Q: What does r2SCAN give for triclinic Ba3Si4B4O17 (space group P-1, triclinic)?
A: The volumetric mass density is 4.04 g cm⁻³ and the cohesive energy of the solid is 6.51 eV atom⁻¹.

Task: estimate the PBE result for hexagonal Sb2Te (space group P-3m1).
Answer: volumetric mass density 6.26 g cm⁻³, energy above the lowest-energy combination of other phases 4 meV atom⁻¹, cohesive energy of the solid 2.67 eV atom⁻¹ and electronic DOS g(E_F) 0.057 per eV per atom

Task: estimate the r2SCAN+U result for trigonal OsThCrO6 (space group P312, trigonal).
Answer: volumetric mass density 8.25 g cm⁻³ and energy above the lowest-energy combination of other phases 42 meV atom⁻¹

Task: estimate the r2SCAN+rVV10 result for K2SO3 (space group P-3m1).
Answer: volumetric mass density 2.53 g cm⁻³, energy above the lowest-energy combination of other phases 89 meV atom⁻¹ and cohesive energy of the solid 4.15 eV atom⁻¹

Task: estimate the PBE result for CaIBr (space group P21/c).
Answer: volumetric mass density 3.15 g cm⁻³, energy above the lowest-energy combination of other phases 0 meV atom⁻¹ and cohesive energy of the solid 3.39 eV atom⁻¹

Task: estimate the r2SCAN+rVV10 result for Mg3Br4Cl2 (space group C2/m).
Answer: volumetric mass density 3.39 g cm⁻³

In the lab, V3O7 (C2/c) shows a density of 3.61 g/cm³.
Q: What does PBE+U give for hexagonal V3O7 (space group P63/m, hexagonal)?
A: The volumetric mass density is 2.73 g cm⁻³ and the electronic DOS g(E_F) is 0.15 per eV per atom.

Q: What does r2SCAN give for tetragonal La5LiS8 (space group I-4, tetragonal)?
A: The volumetric mass density is 4.79 g cm⁻³, the energy above the lowest-energy combination of other phases is 17 meV atom⁻¹ and the cohesive energy of the solid is 5.60 eV atom⁻¹.

Task: estimate the r2SCAN+U result for orthorhombic MoLiF4 (space group Pbcn, orthorhombic).
Answer: volumetric mass density 4.18 g cm⁻³

Q: What does PBE give for orthorhombic ZnBaS2 (space group Pnma, orthorhombic)?
A: The volumetric mass density is 4.38 g cm⁻³, the energy above the lowest-energy combination of other phases is 33 meV atom⁻¹ and the cohesive energy of the solid is 3.73 eV atom⁻¹.

In experiments on CaHCl (P4/nmm), the density is 2.45 g/cm³ (PbClF type, 298 K).
Q: What does r2SCAN+rVV10 give for PbFCl-type CaHCl?
A: The volumetric mass density is 2.59 g cm⁻³, the energy above the lowest-energy combination of other phases is -42 meV atom⁻¹ and the cohesive energy of the solid is 3.76 eV atom⁻¹.

Task: estimate the r2SCAN result for monoclinic Cd3TeO6 (space group P21/c, monoclinic).
Answer: volumetric mass density 7.42 g cm⁻³, energy above the lowest-energy combination of other phases 10 meV atom⁻¹ and cohesive energy of the solid 3.56 eV atom⁻¹

Q: What does PBE give for LaRhSn (space group P-62m)?
A: The volumetric mass density is 8.56 g cm⁻³, the energy above the lowest-energy combination of other phases is -119 meV atom⁻¹, the cohesive energy of the solid is 5.25 eV atom⁻¹ and the electronic DOS g(E_F) is 0.88 per eV per atom.

Q: What does r2SCAN+rVV10 give for monoclinic CaGeSe2 (space group Pm, monoclinic)?
A: The volumetric mass density is 4.49 g cm⁻³, the energy above the lowest-energy combination of other phases is 37 meV atom⁻¹ and the cohesive energy of the solid is 4.17 eV atom⁻¹.

Task: estimate the r2SCAN result for orthorhombic Y2BaO4 (space group Cmcm, orthorhombic).
Answer: volumetric mass density 5.69 g cm⁻³, energy above the lowest-energy combination of other phases 44 meV atom⁻¹ and cohesive energy of the solid 6.63 eV atom⁻¹

Task: estimate the r2SCAN+rVV10 result for spinel In2MgSe4.
Answer: volumetric mass density 5.26 g cm⁻³, energy above the lowest-energy combination of other phases 10 meV atom⁻¹ and cohesive energy of the solid 3.47 eV atom⁻¹

Task: estimate the r2SCAN+rVV10 result for monoclinic La4PI5 (space group C2/m, monoclinic).
Answer: volumetric mass density 5.48 g cm⁻³, energy above the lowest-energy combination of other phases -11 meV atom⁻¹, cohesive energy of the solid 4.48 eV atom⁻¹ and electronic DOS g(E_F) 0.26 per eV per atom

Q: What does r2SCAN+U give for Cs2Tl2V3F13 (space group P4/mmm)?
A: The volumetric mass density is 5.13 g cm⁻³ and the energy above the lowest-energy combination of other phases is 67 meV atom⁻¹.

Q: What does PBE give for orthorhombic TaCuRb2Se4 (space group Fddd, orthorhombic)?
A: The volumetric mass density is 4.64 g cm⁻³, the energy above the lowest-energy combination of other phases is 8 meV atom⁻¹ and the cohesive energy of the solid is 3.93 eV atom⁻¹.

Task: estimate the PBE result for trigonal EuCs4Si2Te6 (space group P-31m, trigonal).
Answer: volumetric mass density 4.16 g cm⁻³, energy above the lowest-energy combination of other phases 29 meV atom⁻¹ and cohesive energy of the solid 3.05 eV atom⁻¹

Task: estimate the r2SCAN+rVV10 result for cubic BiCs2IO6 (space group Fm-3m, cubic).
Answer: volumetric mass density 7.31 g cm⁻³ and cohesive energy of the solid 3.41 eV atom⁻¹

Task: estimate the r2SCAN result for Zr3B2 (space group P63/mmc).
Answer: volumetric mass density 6.22 g cm⁻³, cohesive energy of the solid 6.48 eV atom⁻¹ and electronic DOS g(E_F) 0.45 per eV per atom

Q: What does r2SCAN+D4 give for LiOH·3H2O (space group P1)?
A: The volumetric mass density is 1.60 g cm⁻³.

Q: What does r2SCAN give for rhombohedral Sn3Ru4Mg (space group R-3m, rhombohedral)?
A: The volumetric mass density is 10.21 g cm⁻³, the energy above the lowest-energy combination of other phases is -14 meV atom⁻¹, the cohesive energy of the solid is 4.75 eV atom⁻¹ and the electronic DOS g(E_F) is 0.30 per eV per atom.